DFT results

Within PET-OMAD-S (machine-learned potential), Pt4Al3Ge [#6] is found to have a Debye characteristic temperature from elastic data of 255.9 K.
Within HSE06 hybrid DFT, CsHI2 [I4/mcm] is found to have a Debye characteristic temperature from elastic data of 95.16 K.
Within DFT (PBEsol), CaSnTe2 [#166] is found to have a Debye characteristic temperature from elastic data of 222.5 K.
Within DFT (PBEsol), PtNi3Al4 [#65] is found to have a Debye characteristic temperature from elastic data of 426.8 K.
Within DFT (PBEsol), Be6ZnS2Se5 [R3m] is found to have a Debye characteristic temperature from elastic data of 452.2 K.
Within DFT (PBEsol), ZrTi2Pd3Si3 [P3m1] is found to have a Debye characteristic temperature from elastic data of 401.4 K.
Within DFT (PBEsol), TaV2Si6 [#21] is found to have a Debye characteristic temperature from elastic data of 680.3 K.
Within DFT (PBEsol), HfNbC2 [#123] is found to have a Debye characteristic temperature from elastic data of 643.3 K.
Y2AuZn [#123] was studied in DFT (PBEsol), where its Debye characteristic temperature from elastic data equals 250.8 K.
Within DFT (PBEsol), GaSc3InN5 [Imm2] is found to have a Debye characteristic temperature from elastic data of 664.7 K.
AuAlI4 [I-4] was studied in HSE06 hybrid DFT, where its Debye characteristic temperature from elastic data equals 89.33 K.
Within PET-MAD-S 1.6 (machine-learned potential), Fr2AgBiBr3Cl3 [#42] is found to have a Debye characteristic temperature from elastic data of 142.0 K.
Rb3AuBr2 [#139] was studied in DFT (PBEsol), where its Debye characteristic temperature from elastic data equals 118.0 K.
Within optB88-vdW, RbGeSbBr6 [#149] (remark: doubtful: it relaxed to a cell whose proportions differ from the given one's by over 8%) is found to have a Debye characteristic temperature from elastic data of 109.0 K.
SnSi4 [C2/m] was studied in PET-OMAD-S (machine-learned potential), where its Debye characteristic temperature from elastic data equals 395.0 K.
Within DFT (PBEsol), BaB2SiTe6 [#1] is found to have a Debye characteristic temperature from elastic data of 188.1 K.
Within DFT (PBEsol), In4AlAs2Bi3 [#44] is found to have a Debye characteristic temperature from elastic data of 175.2 K.
wolframite InTaO4 was studied in r2SCAN meta-GGA, where its Debye characteristic temperature from elastic data equals 442.7 K.
Within PET-OMat-S+D3(BJ) (machine-learned potential), BeZnTe2 [#26] is found to have a Debye characteristic temperature from elastic data of 262.2 K.
Cd2Hg2ZnS5 [#119] was studied in DFT (PBEsol), where its Debye characteristic temperature from elastic data equals 208.6 K.
Within HSE06 hybrid DFT, Hf2IrAg [#123] is found to have a Debye characteristic temperature from elastic data of 277.4 K.
Within DFT-LDA, SrIrGe2 [#166] is found to have a Debye characteristic temperature from elastic data of 239.5 K.
KScTe2 [P63/mmc] was studied in BEEF-vdW, where its Debye characteristic temperature from elastic data equals 209.2 K.
AgInSiTe4 [I-4] was studied in DFT (PBEsol), where its Debye characteristic temperature from elastic data equals 183.9 K.
Al2BiSbO8 [#65] was studied in DFT (PBEsol), where its Debye characteristic temperature from elastic data equals 604.3 K.
Within DFT (PBEsol), BaZnSbH [#156] is found to have a Debye characteristic temperature from elastic data of 275.7 K.
CsGaSbH [#156] was studied in DFT-LDA, where its Debye characteristic temperature from elastic data equals 211.4 K.
Ir2NiGa [#123] was studied in DFT (PBEsol), where its Debye characteristic temperature from elastic data equals 339.3 K.
Within DFT (PBEsol), Ba3ZrAl2O9 [#164] is found to have a Debye characteristic temperature from elastic data of 494.8 K.
Hf2PdSi2 [#71] was studied in HSE06 hybrid DFT, where its Debye characteristic temperature from elastic data equals 406.8 K.
Rb2PdCl3Br [#38] was studied in PET-MAD-S 1.6+D3(BJ) (machine-learned potential), where its Debye characteristic temperature from elastic data equals 171.3 K.
Zr4N3O [Cmmm] was studied in DFT (PBEsol), where its Debye characteristic temperature from elastic data equals 618.5 K.